formula	case	theory	remark	mean initial-state O 1s core-level shift (CLS) in binding energy vs. the same atoms without the defect [eV]
amorphous InGaZnO4	9 non-hydroxyl O atoms (those within 4 Å of the defect) at interstitial H (charge +1; as a hydroxyl; nearest metals Zn at 2.5 Å, Zn at 2.5 Å, In at 2.6 Å, Zn at 2.7 Å and Ga at 3.1 Å)	r²SCAN	not checked against measurements; a learned potential made the glass; includes a lasting rearrangement of the glass; without the cell's charged background, about 0.2 eV higher per unit of positive charge	-0.05